Computed values

Within transition-state theory on PBEsol with r2SCAN+rVV10's prefactor, an individual Fe atom on the (100) surface of Rh (remark: the same calculation in r2SCAN+rVV10 missed its lab check on barriers; the prefactor is assumed, and may be tenfold off) is found to have a rate per path of exchange with a surface atom (25 °C) of 3.5e-11 s⁻¹, a rate per path of exchange with a surface atom (100 °C) of 1.5e-06 s⁻¹, a rate per path of exchange with a surface atom (250 °C) of 0.28 s⁻¹ and a rate per path of exchange with a surface atom (400 °C) of 240 s⁻¹.
Within transition-state theory on r2SCAN+rVV10, an individual Ir atom on the (100) surface of Pt (remark: this method missed its lab check on barriers; functionals disagree on its spin; the prefactor is assumed, and may be tenfold off) is found to have a rate per path of exchange with a surface atom (25 °C) of 1.6e+09 s⁻¹, a rate per path of exchange with a surface atom (100 °C) of 7.1e+09 s⁻¹, a rate per path of exchange with a surface atom (250 °C) of 3.7e+10 s⁻¹ and a rate per path of exchange with a surface atom (400 °C) of 9.4e+10 s⁻¹.
an isolated Mo adatom on Al(111) whose top layer contains Si at a fraction of 1/4 was studied in transition-state theory on PBEsol with r2SCAN+rVV10's prefactor (remark: not checked against measurements; the adatom is metastable, as it's lower once it enters or rearranges the surface; the added element's arrangement is assumed; the prefactor is assumed, and may be tenfold off; only a scale, as the barrier is under 3 kT), where its rate per path of exchange with a surface atom (400 °C) equals 5.4e+11 s⁻¹.
Within transition-state theory on RPBE with r2SCAN+rVV10's prefactor, an individual Al atom on the (110) surface of Ag (remark: the same calculation in r2SCAN+rVV10 missed its lab check on barriers; the prefactor is assumed, and may be tenfold off; only a scale, as the barrier is under 3 kT) is found to have a rate per path of exchange with a surface atom (250 °C) of 2.5e+11 s⁻¹ and a rate per path of exchange with a surface atom (400 °C) of 4.3e+11 s⁻¹.
Within transition-state theory on RPBE with r2SCAN+rVV10's prefactor, an individual Ta atom on the (211) surface of Mo (remark: the same calculation in r2SCAN+rVV10 missed its lab check on barriers; the prefactor is assumed, and may be tenfold off) is found to have a rate per path of exchange with a surface atom (25 °C) of 2.7e-08 s⁻¹, a rate per path of exchange with a surface atom (100 °C) of 0.00027 s⁻¹, a rate per path of exchange with a surface atom (250 °C) of 9.3 s⁻¹ and a rate per path of exchange with a surface atom (400 °C) of 3100 s⁻¹.
a single Sb adatom on Cu(110) was studied in transition-state theory on RPBE with r2SCAN+rVV10's prefactor (remark: the same calculation in r2SCAN+rVV10 missed its lab check on barriers; the prefactor is assumed, and may be tenfold off), where its rate per path of exchange with a surface atom (25 °C) equals 21000 s⁻¹, its rate per path of exchange with a surface atom (100 °C) equals 840000 s⁻¹, its rate per path of exchange with a surface atom (250 °C) equals 5.5e+07 s⁻¹ and its rate per path of exchange with a surface atom (400 °C) equals 5.6e+08 s⁻¹.
an individual Zr atom on the (211) surface of W was studied in transition-state theory on RPBE with PBEsol's prefactor (remark: the same calculation in r2SCAN+rVV10 missed its lab check on barriers; the prefactor is assumed, and may be tenfold off), where its rate per path of exchange with a surface atom (25 °C) equals 2e-24 s⁻¹, its rate per path of exchange with a surface atom (100 °C) equals 3.7e-17 s⁻¹, its rate per path of exchange with a surface atom (250 °C) equals 6.9e-09 s⁻¹ and its rate per path of exchange with a surface atom (400 °C) equals 0.00027 s⁻¹.
Within transition-state theory on RPBE with r2SCAN+rVV10's prefactor, an isolated W adatom on Ta(110) whose top layer contains Cu at a fraction of 1/4 (remark: not checked against measurements; the added element's arrangement is assumed; the prefactor is assumed, and may be tenfold off) is found to have a rate per path of exchange with a surface atom (25 °C) of 14000 s⁻¹, a rate per path of exchange with a surface atom (100 °C) of 690000 s⁻¹, a rate per path of exchange with a surface atom (250 °C) of 5.8e+07 s⁻¹ and a rate per path of exchange with a surface atom (400 °C) of 6.7e+08 s⁻¹.
Within transition-state theory on RPBE, an individual Si atom on the (100) surface of Fe (remark: the same calculation in r2SCAN+rVV10 missed its lab check on barriers; the prefactor is assumed, and may be tenfold off) is found to have a rate per path of exchange with a surface atom (25 °C) of 9.8 s⁻¹, a rate per path of exchange with a surface atom (100 °C) of 2300 s⁻¹, a rate per path of exchange with a surface atom (250 °C) of 1.1e+06 s⁻¹ and a rate per path of exchange with a surface atom (400 °C) of 3.6e+07 s⁻¹.
a single Co adatom on Au(100) was studied in transition-state theory on RPBE with r2SCAN+rVV10's prefactor (remark: the same calculation in r2SCAN+rVV10 missed its lab check on barriers; the prefactor is assumed, and may be tenfold off), where its rate per path of exchange with a surface atom (25 °C) equals 3.1e+10 s⁻¹ and its rate per path of exchange with a surface atom (100 °C) equals 8.4e+10 s⁻¹.
Within transition-state theory on r2SCAN+rVV10, an individual Fe atom on the (100) surface of Ir (remark: this method missed its lab check on barriers; the prefactor is assumed, and may be tenfold off) is found to have a rate per path of exchange with a surface atom (25 °C) of 2.1e-13 s⁻¹, a rate per path of exchange with a surface atom (100 °C) of 2.6e-08 s⁻¹, a rate per path of exchange with a surface atom (250 °C) of 0.016 s⁻¹ and a rate per path of exchange with a surface atom (400 °C) of 27 s⁻¹.
an individual Nb atom on the (0001) surface of Zr was studied in transition-state theory on RPBE with PBEsol's prefactor (remark: the same calculation in r2SCAN+rVV10 missed its lab check on barriers; probably depends on the cell's size; the program warned about an electronic state; the slab's magnetism may be an artefact; the prefactor is assumed, and may be tenfold off), where its rate per path of exchange with a surface atom (25 °C) equals 0.21 s⁻¹, its rate per path of exchange with a surface atom (100 °C) equals 75 s⁻¹, its rate per path of exchange with a surface atom (250 °C) equals 63000 s⁻¹ and its rate per path of exchange with a surface atom (400 °C) equals 2.6e+06 s⁻¹.